{"formula": "orthorhombic CdMnGeO₄", "sg": "Pnma, orthorhombic", "xc": "r²SCAN+U+rVV10", "maximum on-site magnetic moment [μB]": 4.26, "μ0M [T]": 0.00, "energy advantage of parallel spin alignment over the best alternative arrangement [meV per magnetic atom]": -6}
{"formula": "FeSn2Ge", "sg": "Cmcm", "xc": "r2SCAN meta-GGA", "volumetric mass density [g cm⁻³]": 7.09, "decomposition energy ΔEd (compound minus competing phases) [meV per atom]": 340, "atomisation energy per atom [eV atom⁻¹]": 3.45, "DOS(EF) [per eV per atom]": 0.47}